Simulation summary

Within DFT (PBE), the (010) monoclinic AlB₂N₃ surface (Cm) (7.9 Å slab) is found to have a γ_surf of 1.3 J/m2.
The (11-20) surface of AgCuAl3 (P3m1) (6.3 Å film) was studied in PBE+D3(BJ), where its γ_surf equals 1.3 J/m2.
The (100) surface of GaNbO4 (I-4m2) (7.6 Å film) was studied in DFT (r2SCAN), where its γ_surf equals 0.7 J/m2.
Within DFT (PBE), the (010) monoclinic CsInTe₃ surface (P2₁/c) (6.6 Å slab) (remark: doubtful: it includes the strain energy of another functional's geometry) is found to have a γ_surf of 0.1 J/m2.
the (10-10) Ru surface (4.7 Å slab) was studied in DFT (PBEsol), where its γ_surf equals 3.2 J/m2.
The (11-20) surface of CuPt-ordered In2AsSb (R3m) (6.7 Å film) was studied in MACE-MPA-0 (machine-learned potential), where its γ_surf equals 0.4 J/m2.
Within PBE+rVV10L, the (110) surface of CsCl-type CsI (Pm-3m) (13.2 Å film) (remark: doubtful: it includes the strain energy of another functional's geometry) is found to have a γ_surf of 0.2 J/m2.
Within MACE-MPA-0 (machine-learned potential), the (11-20) trigonal MgZn₃O₄ surface (P3m1) (4.9 Å slab) is found to have a γ_surf of 1.1 J/m2.